Computed values

ordered GaAs0.8Sb0.2 in Cm, (010) slab, film 8.1 angstroms in thickness | HSE06@PBE | theoretical direct band gap 1.756 eV
AlGa3In2As6 in C2 | PET-MAD-S 1.6+D3(BJ) (machine-learned potential) | formation energy per atom -0.43 eV atom⁻¹
GeBiSbTe4, Ge-site Au in a sheet, site fraction 1/4 | DFT-LDA (remark: doubtful) | work function Φ 5.35 eV
ordered Sn0.5Si2Ge1.5C in Cm, (010) slab, film 5.5 angstroms in thickness | DFT (PBE) | theoretical band gap Eg 0.00 eV
lanthanum tantalate in P2/c | PBE0@PBE | theoretical direct band gap 6.938 eV
GeSiN2O, (100) film, about 10 Å thick, orientation given in the ordered crystal's axes, with phosphorus in place of the outermost nitrogen | PBE0@PBE | E_vac − E_CBM 2.99 eV
SiTiN2 in R-3m, (11-20) slab, film 4.2 angstroms in thickness | DFT (PBEsol) | work function Φ 4.06 eV
ordered W0.5Mo0.5O3 in Pm, neutral O vacancy defect (site 1 of 6), supercell size: 32 atoms | r2SCAN+rVV10 (remark: doubtful) | total magnetization of the cell 0.222 μ_B | max. atomic spin moment ms 0.103 μ_B
Ga2NAs in P3m1, (11-20) slab, film 7.1 angstroms in thickness | DFT (PBE) | E_vac − E_CBM 4.22 eV
HfTiN2 in P4/mmm, (110) surface, 8.8 Å film | DFT-LDA | DOS within ~0.2 eV of EF 0.490 states/eV per atom
ordered Sn0.5Ge0.5Se0.5Te0.5 in Pmc21, sheet, 3-layer stack | rev-vdW-DF2 (remark: doubtful) | cleaving energy 0.47 J/m²
ordered Sc0.5In0.5N in C2/m | HSEsol | theoretical band gap Eg 2.57 eV
ordered Mg0.25Cd0.5Zn0.25Te0.5Se0.5 in P1 | DFT (PBEsol) | ρ_calc 5.206 g/cm^3 | ⟨dNN⟩ 2.563 Å | unit cell dimension a 6.146 Å | b-axis length 6.151 Å | unit cell dimension c 7.500 Å | average distance d_avg from Te to the 4 nearest atoms 2.750 Å
PtPb4 in Ccce | SevenNet-0 (machine-learned potential) | formation energy per atom -0.14 eV atom⁻¹
silicon carbide in P63/mmc, (10-10) slab, film 12.4 angstroms in thickness | DFT (PBEsol) | work function Φ 5.97 eV; vs expt.: SiC (phase not stated): work function = 3.5 eV (apparent (Richardson) work function, thermionic emission)
ordered Sn0.5Ge0.5Sb2Te4 in C2/m, sheet, 2-layer stack | HSE06@PBE | ionization potential (IP) 4.65 eV
ordered Mg0.5Zn0.5S0.75Se0.25 in P3m1 | DFT-LDA (remark: doubtful: it includes the strain energy of another functional's geometry) | formation energy per atom -1.13 eV atom⁻¹
B2 MnNi in Pm-3m, (110) slab, film 8.1 angstroms in thickness | vdW-DF2 | magnetic moment per atom 2.15 μB per atom
ordered Ba0.5Sr0.5Hf0.75Zr0.25O3 in P4mm | DFT (PBEsol) (remark: doubtful: the cell and its end members may not have kept one structure) | alloy formation enthalpy from the P4/mmm parent compounds BaSrHf2O6 and BaSrZr2O6 0.090 meV/atom
AuNa2 in I4/mcm, neutral Au vacancy defect, 24-atom supercell, Na-rich conditions | MACE-MPA-0 (machine-learned potential) | ΔEf 0.26 eV
NiFe3B4 in Pm | PET-OMat-S (machine-learned potential) | formation energy per atom -0.33 eV atom⁻¹
Cd2HgS2Se in P3m1, Cd-site In (next to 3 S and 1 Se), dopant: In, 12.5% | DFT (PBE) | theoretical E_gap (HOMO-LUMO) 0.000 eV
AgGaTe2 in I-42d, Sn substituting for Ga, 1 in 8 | DFT (PBE) (remark: doubtful: it includes the strain energy of another functional's geometry) | ΔE_sub 0.87 eV
ordered Li2Ge0.5Si0.5S3 in Cm, Li-site Mg (site 2 of 2), site fraction 1/12 | DFT (PBE) | unit cell dimension a 6.813 Å | b-axis length 11.71 Å | unit cell dimension c 6.265 Å | mean distance between the dopant and its 4 nearest neighbours 2.492 Å | change in average atomic volume 1.341 %
ordered Ge0.125Si0.875 in Pm, neutral Si vacancy defect (site 3 of 7), supercell size: 32 atoms | DFT-LDA (remark: doubtful: the moment doesn't fit the electron count, so bands are partly filled on this k-mesh) | total magnetization of the cell 0.519 μ_B | max. atomic spin moment ms 0.344 μ_B
AgLi in R-3m | DFT (PBE) | DOS within ~0.4 eV of EF 0.289 states/eV per atom
ordered Mg0.25Zn0.75SiN2 in P1 | PET-OMat-S (machine-learned potential) | volume per atom 10.6 A^3/atom
Al3PAs2 in I-4m2, (100) slab, film 4.0 angstroms in thickness | RPBE | E_vac − E_CBM 3.44 eV
BiSb in R3m, (11-20) surface, 6.7 Å film | HSE06@PBE | theoretical direct band gap 0.885 eV
ordered TiSi0.5Ge1.5 in P2/c | DFT (PBEsol) | DOS within ~0.4 eV of EF 0.368 states/eV per atom
W4Nb4Zr2TaHf in Pmm2 | MACE-MPA-0 (machine-learned potential) | bulk modulus B0 178 GPa
ReMoS4 in Cc, sheet, 2-layer stack | r2SCAN+D3(BJ) | DOS within ~0.2 eV of EF 0.576 states/eV per atom